First-principles data

Task: estimate the rev-vdW-DF2 result for one iridium atom incorporated on the aluminum sublattice of RhAl at 4.3 Å below the Al/Rh-terminated (110) face.
Answer: perpendicular height of iridium measured from the outermost atoms of the clean surface -4.28 angstrom, Ir off-centering distance 0.04 angstrom, distance from the iridium atom to its nearest rhodium neighbor 2.61 angstrom, distance from the iridium atom to its nearest aluminum neighbor 2.94 angstrom, net charge on iridium (Bader partitioning) -0.57 e and maximum relaxation distance of any host atom 0.10 angstrom

Task: estimate the rev-vdW-DF2 result for one Ir atom filling a single Al vacancy in the top atomic layer of the Al-terminated (100) facet of RuAl.
Answer: perpendicular height of iridium measured from the outermost atoms of the clean surface 0.24 angstrom, Ir off-centering distance 0.24 angstrom, distance from the iridium atom to its nearest ruthenium neighbor 2.63 angstrom, distance from the iridium atom to its nearest aluminum neighbor 2.84 angstrom, net charge on iridium (Bader partitioning) -0.95 e and maximum relaxation distance of any host atom 0.19 angstrom